Calculated properties

Compound  Case  Theory  Remark  Result
In-Ga-Zn oxide (amorphous, 10:1:1 metal atomic ratio)  In atom (bonded to 5 O; to 6 O without the defect; 2.32 Å from the defect) at an O vacancy with one H 2.6 Å away (charge -1; as H on metal; the missing O was bonded to 3 In; the metals nearest to the vacant site are In at 1.9 Å, In at 2.2 Å, In at 2.3 Å, In at 2.9 Å and Zn at 3.2 Å)  HSE06 on r2SCAN geometries  such values missed their lab check, which had only other elements; a learned potential made the glass; it may ionize in a larger cell; metals trap two of the electrons, and in HSE06 such forms are almost never as stable as charge +1  C_Q (e²qQ/h) of ¹¹⁵In -221 MHz
amorphous In-Ga-O with In:Ga = 1:1  In atom (neighbours O at 2.07, 2.10, 2.14, 2.25 and 2.31 Å; nearest metal Ga at 3.28 Å; 3.21 Å from the defect) at an O vacancy (charge +2; the missing O was bonded to 3 In; nearest metals In at 2.7 Å, In at 2.7 Å, Ga at 2.8 Å, In at 2.9 Å and In at 3.2 Å)  r²SCAN  such values missed their lab check, which had only other elements; a learned potential made the glass  C_Q (e²qQ/h) of ¹¹⁵In 162 MHz; EFG asymmetry parameter η 0.18